Simulation summary

At the DFT (LDA) level, PdNiGe (P4/nmm, No. 129) shows a volume per atom of 13.0 Å^3/atom.
According to DFT-PBEsol, CoAuCu (P3m1, No. 156) (biaxial ε∥ = +3%, (11-20) plane) has a near-Fermi-level density of states (DOS, window half-width ≈ 0.2 eV) of 0.976 states/eV per atom, an average Fermi velocity of 3.345 10⁵ m/s, a spin polarization near EF of -68.35 %, a highest spin magnetic moment among all atomic sites of 1.772 μ_B, a strain-induced change in total energy of 18.47 meV per atom and a ⟨σ∥⟩ (tension positive) of 7.128 GPa.
According to DFT-PBEsol, Fe3PtCo2 (Cmmm, No. 65) has a Debye temperature (elastic) of 381.1 K.
At the DFT (LDA) level, MnCoNi2Te8 (C2/m, No. 12) (remark: not the ground state) shows a net spin moment of 0.20 Bohr magnetons per atom.